Computed values

amorphous SiO2 slab with an areal density of 4.1 OH per nm², etch step (*O)3Si(OH) + HF(g) + NH3(g) → (*O)2SiF(OH) + *OH + NH3(g) (HF breaking the Si-O back bond, with NH3 as the proton's relay), Si site, starting Si-O bonds (Å): 1.60, 1.63, 1.64, 1.64, cell 1.45 nm² | rev-vdW-DF2//r2SCAN+rVV10 (remark: not checked against measurements; a better way to the gas may need less; one patch of a glass that a learned potential made; one site of one small amorphous model; the surface is metastable, as it has a lower form) | desorption energy of the gaseous product 0.70 eV